Simulation summary

r2SCAN predicts that the Cl–Ti complex (Cl_S–Ti_Mo) in 2H-MoS2 (2H phase, at the experimental lattice parameters, q = -1) has a S Bader charge averaged over 3 atoms located 2.5 Å from the center of the defect of -0.74 e, a Mo Bader charge averaged over 2 atoms located 2.6 Å from the center of the defect of 1.21 e, a S Bader charge averaged over 2 atoms of the type with the lower signed value among 2 types 3.4 Å from the defect center of -0.72 e, an average Bader charge of 2 S atoms 3.4 Å from the defect center (higher-valued of 2 types at that distance) of -0.64 e, a Mo Bader charge averaged over 2 atoms located 3.4 Å from the center of the defect of 1.22 e and a Mo Bader charge averaged over 2 atoms located 4.1 Å from the center of the defect of 1.22 e. ωB97X-D3(BJ) (ωB97X-V for some structures) predicts that the post-reaction complex of the ligand exchange WH(O)Cl3 + AlH3 → WH2(O)Cl2 + AlH2Cl in the gas phase (2S+1 = 1) has an entropy difference ΔS vs. free reactants (298 K, 1 bar) of -154.6 J/(mol K). DD-PBE0 on HSE06 geometries gives a Cr dopant on a Ti site (Cr_Ti) in tetragonal SrTiO3 in #140 (charge -1, spin 3/2, about C1 symmetry, nucleus: Ti with 6 O at 1.86 to 2.05 Å, 3.84 Å from the atom with the most spin, mean of 3 alike) (remark: some of the distortion may be the host's own; its structure isn't quite that of the measured centre) a N↑ − N↓ in the atom's Voronoi cell of 0.013 electrons. rev-vdW-DF2 predicts that Ru(CO)4 adsorbed on Ru/Si-terminated CsCl-type RuSi(110) precovered with 6.2 CH3 per nm² (slab cell with a surface area of 0.97 nm²) (remark: this method missed its lab check on clean surfaces; the surface itself rearranges; an adsorbed state may be short-lived) has an E_ads (negative if bound) of -2.53 eV. PBEsol on rescaled r²SCAN geometries gives a free-standing wire, 0.45 nm across and running along [111], of OsAl in #221 (modeled as a periodic Al3Os3 cell of 6 atoms) (remark: this method missed its lab check on elements' work functions) a work function of 4.47 eV. DD-r²SCAN predicts that the Hf–Cu complex (Hf_Si–Cu_i) in alpha-quartz SiO2 in #154 (charge-state-specific ground-state geometry) (remark: not checked against measurements) has a trap level Et − Ev (1+/2+) of 3.62 eV, a pressure coefficient of the (+2/+1) charge transition level with respect to the valence band edge of 83 meV/GPa and a shift per unit pressure of the (+2/+1) trap depth measured from the conduction band edge, EC − ET of 46 meV/GPa. LAK on r²SCAN geometries predicts that an O atom (bonded to 2 Ga and 2 Zn; 3.37 Å from the defect) at an O vacancy (charge +2; the missing O was bonded to 2 In, 1 Ga and 1 Zn; nearest metals In at 1.9 Å, Ga at 2.0 Å, In at 2.6 Å, In at 2.9 Å and Zn at 3.2 Å) in amorphous indium gallium zinc oxide with an atomic ratio of In:Ga:Zn = 3:1:2 (remark: such values missed their lab check; a learned potential made the glass; includes a lasting rearrangement of the glass) has a nuclear quadrupole coupling constant C_Q of ¹⁷O of -3.07 MHz. HSE06 predicts that the C–Ti complex (C_Si–Ti_Si) in β-Si3N4 in #176 (net spin moment: 0 μB for charge 0, 1 μB for charge -1, metastable defect configuration for charge -1) has a configuration-coordinate difference ΔQ between the q = 0 and q = -1 equilibrium geometries of 1.13 amu^½ Å and a largest atom displacement on changing charge state, 0/-1 of 0.11 Å.